DFT results

Task: estimate the r2SCAN result for interstitial Mo in amorphous As2Se3 (charge state +4, averaged over the lowest-energy site in each cell) (remark: a learned potential made the glass; the guest binds to a flaw of the glass in some cells).
Answer: QB(Mo) 1.17 e and total magnetic moment 0.0 Bohr magnetons

Task: estimate the r²SCAN on r²SCAN+rVV10 geometries result for a Mo atom (bonded to O and 4 Cl, and to Rh of the surface) of intact adsorbed MoOCl4 on clean Rh(111) (1.01 nm⁻² coverage) (remark: at best metastable, as a reacted form is lower).
Answer: Bader charge on Mo in the ground state 1.92 e, final-state Bader charge of Mo, including the core-hole charge 1.56 e and Bader electrons gained by the adsorbate upon core-hole creation (overestimates the charge transfer) 1.07